H2O* → OH* + H* on Rh(111) with 2.5 Me-amd per nm², 1.57 nm² cell, Me-amd: N,N'-dimethylacetamidinate by harmonic transition-state theory on optB88-vdW//rev-vdW-DF2 (remark: the same calculation in rev-vdW-DF2 missed its lab check on clean surfaces' barriers; any barrier to entering the layer is left out) -> log₁₀ of the reaction probability per gas-surface collision at 300 °C, without blocking by the layer -4.5
clean Cu(111), surface Cu atom (bonded to H and 9 Cu; level with the adsorbate-free surface's top heavy atom; one of 2 alike) beside the adsorbed product of the step NH2* → NH* + H* (earlier: NH2 is adsorbed alone), adsorbed at a surface density of 1.14 × 10¹⁴ per cm² by r2SCAN ΔSCF on r2SCAN+rVV10 geometries (remark: the product may have lower forms) -> BE(Cu 2p3/2) relative to the Fermi edge with single-line experimental calibration 932.70 eV, ΔEB(Cu 2p3/2) relative to the substrate line -0.10 eV, Cu 2p3/2 XPS shift due to initial-state effects, measured from the substrate's own peak -0.12 eV, Cu 2p3/2 core-level shift from the substrate line (final-state part only) 0.02 eV
a-InGaZnO (In:Ga:Zn = 1:2:1), O atom (bonded to 2 In and 1 Ga; 3.37 Å from the defect) at an O vacancy with one H 3.9 Å away (charge -1; as H on metal; the missing O was bonded to 2 Ga and 1 Zn; the metals nearest to the vacant site are Ga at 1.3 Å, Ga at 2.1 Å, In at 2.1 Å, Ga at 3.3 Å and Ga at 3.4 Å) by HSE06 on r2SCAN geometries (remark: such values missed their lab check; a learned potential made the glass; metals trap two of the electrons, and in HSE06 such forms are almost never as stable as charge +1) -> C_Q (e²qQ/h) of ¹⁷O 5.25 MHz
MnCl2(10-14), reaction Mn(N2H4)2* + 2 Cl* → Mn vacancy + MnCl2(N2H4)2(g) at a top Mn atom (originally bonded to 5 Cl), 1.58 nm² cell by rev-vdW-DF2//r2SCAN+rVV10 (remark: not checked against measurements) -> energy change on desorption of the etch product 2.62 eV
interstitial Sb in amorphous Ta40W35Si25, geometry-optimized from the largest cavities, site average by PBEsol on r2SCAN geometries (remark: the same calculation in r2SCAN missed its lab check; a learned potential made the glass; single hops understate the barrier to diffusion) -> min Em (single hop) 1.79 eV
bare α-Al2O3 (1-102) substrate, C atom (in C2H3O2; bonded to 2 O and C) of reacted acetic acid (split into C2H3O2 (on Al) and H (on O)), adsorbed at a surface density of 0.82 × 10¹⁴ per cm² by r2SCAN ΔSCF on r2SCAN+rVV10 geometries (remark: not checked against measurements; other products may be lower) -> C 1s BE shift due to initial-state effects (ref. C bound to 2 O and C in AcOH vapour) 0.91 eV
PF3 adsorbed on Si-terminated PtSi(011) (axes b < a < c) precovered with 12.7 Pt per nm², 1.58 nm² cell by rev-vdW-DF2 (remark: this method missed its lab check on clean surfaces; the surface itself rearranges; the layer rearranges into a lower form than its reference; an adsorbed state may be short-lived; the layer has a lower arrangement that the search missed; the layer is metastable) -> surface binding energy of the adsorbate, Eb (negative if bound) -1.55 eV
(NH2 + H)/GaN(10-10) (one Ga-NH2 bond per top Ga, one N-H bond per top N), C atom (in C5H7O2, which has no bond to the surface; bonded to O and 2 C; one of 2 alike) of reacted acetylacetone (enol) (split into C5H7O2 (with no bond to the surface) and H (on N)), adsorbed at a surface density of 1.01 × 10¹⁴ per cm² by PBEsol ΔSCF on r2SCAN+rVV10 geometries (remark: not checked against measurements; other products may be lower) -> core-level C 1s binding-energy shift relative to C bonded to O and 2 C in gaseous Hacac, C-O 1.25 Å, C-C 1.43 to 1.50 Å -2.11 eV
pristine (010) facet of Pnma NiSi (smallest lattice constant b), surface Ni atom (bonded to H and 4 Si, and to Si of the adsorbate; 0.2 Å above the adsorbate-free surface's top heavy atom) beside intact adsorbed SiH2(NEt2)2, adsorbed at a surface density of 0.44 × 10¹⁴ per cm² by r2SCAN ΔSCF on r2SCAN+rVV10 geometries (remark: its lab check passed, but had no case like this; the thin slab distorts; the surface is metastable, as it has a lower form) -> ΔEB(Ni 2p3/2) relative to the substrate line 0.01 eV, Ni 2p3/2 XPS shift due to initial-state effects, measured from the substrate's own peak -0.10 eV, Ni 2p3/2 core-level shift from the substrate line (final-state part only) 0.11 eV
one Y atom on a perfect, vacancy-free 1H-MoTe2 ML sheet (freestanding) by r2SCAN+rVV10 (remark: this method missed its lab check; at its deepest site the atom has taken the place of one Mo, which it pushed off) -> E_bind at the most favourable binding site, free-atom reference, positive when bound 3.28 eV, E_f at the lowest-energy site (μ_Y = bulk Y) 1.05 eV
gas-phase DEA channel Te(CF3)2 + e⁻ → Te(CF3) + CF3⁻ by CCSD(T)//ωB97X-D3(BJ) (remark: not checked against measurements) -> Eth (thermochemical, 0 K) 0.38 eV
bare bixbyite Y2O3(111), etch step *Y + *OH + HF(g) → *Y-F + H2O(g) (HF turning OH into H2O; once the site has reacted with 1 HF), 1.94 nm² cell by transition-state theory on HSE06-D3(BJ)//r2SCAN+rVV10 (remark: not checked against measurements; a higher saddle may lie on the way; the barrier may be largely the molecule's release from another site) -> log10(r/s⁻¹) for barrier crossing per vacant site from the gas at 1 Torr and 600 °C 3.4, decadic logarithm of the barrier-crossing rate constant in s⁻¹ from the adsorbed state at 25 °C -5.2, decadic logarithm of the barrier-crossing rate constant in s⁻¹ from the adsorbed state at 250 °C 2.7, decadic logarithm of the barrier-crossing rate constant in s⁻¹ from the adsorbed state at 600 °C 6.9
an 8-layer stack of H-MoTe2 in AbA BcB CaC AbA BcB CaC AbA BcB stacking, sites lettered from the bottom, anions in capitals by optB86b-vdW (remark: not checked against measurements; sensitive to the choice of valence shells) -> interlayer binding energy per van der Waals gap 24.98 meV Å⁻²
Nb-N scission by HF at an oxidized Nb nitride surface (aqueous, cluster model NbO(OH)2-NHNbO(OH)2), microsolvated by 3 extra waters, 1 mol/L etchant, metal binds the entering ligand first by ωB97M-V/C-PCM//B3LYP-D4 (remark: this method missed its lab check; the change with temperature is unreliable; the metal has fewer neighbors than in many solids, so may react far more easily than its film; the metal may hold too few waters; ωB97M-V's barriers on metals are below measured ones; forms with a further bridge, which can be much lower, were left out) -> log10 of the pseudo-first-order Eyring rate constant per bond in s⁻¹ at 80 °C and 1 mol/L etchant 9.0
BAs (F-43m) with Ge on 3.12% of the As sites (1.1×10²¹ cm⁻³), periodic array of neutral dopants, at the undoped r2SCAN lattice, no spin-orbit coupling by TASK on r2SCAN geometries (remark: the same calculation in HSE06 missed its lab check) -> optical effective mass of the undoped host at the same hole concentration in the rigid-band approximation 0.311 m0, unscreened plasma energy of the undoped host in the rigid-band approximation at the same hole concentration 2.25 eV
encounter complex in the gas-phase protolytic reaction of Ga(CH3)F2 with HF yielding GaF3 and CH4, calculated as a singlet by PW6B95-D3(BJ)//ωB97X-D3(BJ) (remark: not checked against measurements) -> H − H(separated reactants) at 298 K -44.0 kJ mol⁻¹
zinc blende ZnSe [F-43m], Bi at the Se position (Bi_Se) by DFT-r2SCAN (remark: this charge state isn't settled) -> QTAIM charge of the Bi atom with the defect in the +2 charge state 0.09 e
isolated slab of 4 cation layers cleaved from bulk brookite TiO2 parallel to (210), top and bottom surfaces each with 4 HF added per 73 Å², Miller indices of the 9.2 × 5.4 × 5.1 Å cell by PBEsol on r2SCAN+rVV10 geometries (remark: not checked against measurements; these methods wrongly put other TiO2 phases below rutile) -> energy with respect to bulk rutile (P42/mnm) and gas-phase HF at 0 K -173.4 meV per cation, E_rel of the parent bulk (ref. bulk rutile, P42/mnm) -41.9 meV per cation
amorphous In-Ga mixed oxide with a molar In-to-Ga ratio of 2:1, Ga atom (with a share of the trapped electrons; neighbours O at 1.88, 1.91, 1.95 and 2.11 Å; nearest metal Ga at 2.49 Å; 2.09 Å from the defect) at an O vacancy holding one H (charge -1; as H on metal; the missing O was bonded to 2 In and 2 Ga; nearest metals In at 1.9 Å, Ga at 2.1 Å, In at 2.2 Å, Ga at 2.3 Å and Ga at 3.4 Å) by HSE06 ΔSCF on r2SCAN geometries (remark: not checked against measurements; a learned potential made the glass; it may ionize in a larger cell; metals trap two of the electrons, and in HSE06 such forms are almost never as stable as charge +1; includes a lasting rearrangement of the glass; without the cell's charged background, about 0.2 eV higher per unit of positive charge) -> Ga 2p core-level shift (CLS) from the mean Ga binding energy in the pristine film -0.60 eV
free-standing (001) slab of polar orthorhombic (Pca21) HfO2 with 6 cation layers, polar c axis, 3 H2O adsorbed on each surface per 26 Å² cell, surfaces labeled by the as-cut polarization by HSE06 on r2SCAN+rVV10 geometries (remark: not checked against measurements; the film left that phase as it relaxed, and what it became depends on the search; some molecules are loosely bound and turn easily; sensitive to the arrangement of H; the k-mesh can miss a band edge) -> IP (P⁻ surface) 5.62 eV, electron affinity χ of the positively poled surface 1.69 eV, electron affinity of the negative polar surface 0.80 eV, calculated bandgap energy (counting any surface states) 4.82 eV
Langmuir–Hinshelwood step MoF6* + Al* → MoF5* + AlF* on the (321) surface of Mo precovered with 5.4 Al per nm², lateral cell area: 1.11 nm² by harmonic transition-state theory on r2SCAN+rVV10//rev-vdW-DF2 (remark: the same calculation in rev-vdW-DF2 missed its lab check on clean surfaces' barriers; a lower minimum lies just before the saddle; may be too fast, as any rise to the separated fragments isn't counted; further bonds break past the saddle) -> log10 of the forward rate coefficient in s⁻¹ per surface site at 200 °C, for unit coverages of the reactants 8.9, log10 of the forward rate coefficient in s⁻¹ per surface site at 300 °C, for unit coverages of the reactants 9.7, log10 of the forward rate coefficient in s⁻¹ per surface site at 400 °C, for unit coverages of the reactants 10.2
amorphous In-Ga-Zn oxide (In:Ga:Zn = 1:3:6), Zn atom (with a share of the trapped electrons; neighbours O at 1.97, 2.06 and 2.17 Å; nearest metal Zn at 2.51 Å; 3.75 Å from the defect) at interstitial H (charge -1; as a hydroxyl; nearest metals Zn at 2.3 Å, Zn at 2.3 Å, Zn at 2.6 Å, Zn at 2.7 Å and In at 2.8 Å) by DFT-r2SCAN (remark: a learned potential made the glass; metals trap two of the electrons, and in HSE06 such forms are almost never as stable as charge +1) -> change in s-orbital occupation in the atomic sphere relative to the same atom in the defect-free structure 0.11
cubic boron arsenide [F-43m], C-vacancy pair (C_As–V_B), lowest formation energy configuration for each q by DD-r2SCAN (remark: the spin is unsure; not checked against measurements) -> V_rel (q = -1, EF = VBM) -12.1 Å³, relaxation volume of the defect with charge -1, electron chemical potential at the CBM -11.0 Å³, biaxial strain coefficient of the formation energy ((001) plane, tensile strain positive) in charge state -1, Fermi energy at the valence-band maximum 168 meV/%, minimum ∂E_form/∂ε over orientations, uniaxial tension along [110] with lateral relaxation, charge state -1, Fermi level at Ev 28 meV/%, maximum strain derivative of the defect formation energy over orientations, uniaxial tension along [110], charge state -1, Fermi level at the VBM 137 meV/%
clean Co(0001), ordered monolayer of the phosphonic acid C10H6F17O3P (R-PO(OH)2 → RPO3* + H2, R = 1H,1H,2H,2H-perfluorodecyl), 2.72 molecules/nm², 1 per cell by r2SCAN+rVV10 on rev-vdW-DF2 geometries (remark: this kind of calculation missed its lab check; such changes were mostly too negative) -> work function shift relative to the uncoated surface 0.64 eV
zinc blende gallium phosphide, interstitial Au atom (Au_i) by r2SCAN with HSE06 band edges (remark: a lower state may be missing; spin-orbit coupling matters here, and is left out; less sure for a partly filled d or f shell; a charge may not be stable) -> E(0/1+) - E_VBM 1.47 eV, E_CBM - E(0/1+) 0.79 eV, E(1-/0) - E_VBM 1.50 eV, E_CBM - E(1-/0) 0.76 eV
water-induced Hf–O bond scission in aqueous Hf(OH)3-OHf(OH)3 (a molecular model of HfO2), hydrolysis in pure H₂O, 4 explicit waters in addition to the reactants by ωB97M-V/SMD//B3LYP-D4 (remark: this method missed its lab check; the metal has fewer neighbors than in many solids, so may react far more easily than its film; the metal may hold too few waters; ωB97M-V's barriers on metals are below measured ones; forms with a further bridge, which can be much lower, were left out) -> maximum Gibbs energy rise from the reactants or any minimum to a later transition state at 25 °C 56.8 kJ mol⁻¹, log10 k (Eyring, per bond, k in s⁻¹, 25 °C, pure water) 2.8
amorphous In-Ga mixed oxide with a molar In-to-Ga ratio of 1:5, O atom (bonded to 1 In and 2 Ga; 2.96 Å from the defect) at interstitial H (charge -1; as H on metal; nearest metals Ga at 1.5 Å, Ga at 2.3 Å, Ga at 2.9 Å, Ga at 3.3 Å and In at 3.4 Å) by LAK on r2SCAN geometries (remark: such values missed their lab check; a learned potential made the glass; usually not the lowest form at this charge) -> C_Q (e²qQ/h) of ¹⁷O 5.87 MHz
single Zn atom adsorbed on monolayer WSe2 by HSE06//r2SCAN+rVV10 (remark: the same calculation in r2SCAN+rVV10 missed its lab check on barriers) -> adatom migration barrier for hopping in the most favourable direction 0.013 eV
a shorted capacitor of wurtzite Al0.67Sc0.33N (0001) between Ta-ended TaN(111) electrodes, 8 cation planes thick, ordered alloy with zigzag chains of the rarer cation, rock-salt TaN strained to fit the film, abrupt single-domain model, polarized from bottom to top, with one N vacancy in the outermost layer at the bottom interface, one per 55 Å², neutral cell by LDA on r2SCAN+rVV10 geometries (remark: not checked against measurements; the electrode is strained by up to 5.4%; an electrode reconstructed) -> vacancy creation energy referred to N2 at 0 K, with no correction 3.22 eV
GaN(1-100) with an overlayer of SiO2, Ga atom (bonded to 3 N at 1.93 to 1.96 Å; 1.9 Å from the defect's centre; 4.4 Å into the GaN from the interface) (the lower in binding energy of 2 such) at an N vacancy (charge +1; 3.4 Å into the GaN from the interface) in a stack by HSE06 ΔSCF (remark: atoms' shifts narrowly missed their lab check; one small model of the interface) -> Ga 2p core-level shift (CLS) referenced to the same atom in the defect-free cell 0.50 eV
bixbyite In2O3 [Ia-3], Al on In's site next to Mo on In's site, charge +1, spin 1, on the In site with 6 O at a mean 2.18 Å and the In site with 6 O at a mean 2.19 Å, about C1 symmetry, nucleus: Mo with 6 O at 2.01 to 2.17 Å, part of the defect and with the most spin by DFT-HSE06 (remark: transition-metal guests' couplings missed their lab check; the orbital term is left out, and may be large) -> smallest-magnitude principal component of the molybdenum-95 hyperfine interaction 63.0 MHz, intermediate-magnitude principal value of the ⁹⁵Mo hyperfine tensor 88.1 MHz, largest-magnitude principal value of the ⁹⁵Mo hyperfine tensor 100 MHz, core contribution to the Fermi contact term of ⁹⁵Mo 18.1 MHz
h-boron nitride [P63/mmc], C at the N position (C_N), at the measured lattice, charge +1, atom: N with 3 B at 1.43 to 1.46 Å, 2.5 Å from the defect by r2SCAN ΔSCF (remark: such values missed their lab check; less sure, as charge may have moved towards the hole) -> N 1s XPS chemical shift relative to the defect-free host 0.63 eV, screening contribution to the N 1s binding-energy shift with respect to the pristine crystal -0.33 eV